DFT results

| Formula | Space group | Method | Electronic density of states at the Fermi level N(EF) [per eV per atom] |
|---|---|---|---|
| ZrCu₇Al₅ | Imm2, #44 | DFT (r2SCAN) | 0.26 |
| La₃Ag₃Au₂ | P6̄2m, #189 | DFT (r2SCAN) | 0.76 |
| Ca₃Rh₂Ag | P4/mmm, #123 | DFT (r2SCAN) | 0.39 |
| Pt₃CrO₈ | P6₃mc, #186 | DFT (r2SCAN) | 0.14 |
| Ta₂VRh₉ | P4/mmm, #123 | DFT (r2SCAN) | 0.48 |
| BaGa3 | P63/mmc | DFT (r2SCAN) | 0.62 |
| ScNi4Au | F-43m | DFT (r2SCAN) | 0.85 |
| Mo₂Ni₅Pt₅ | C2/m, #12 | DFT (r2SCAN) | 0.85 |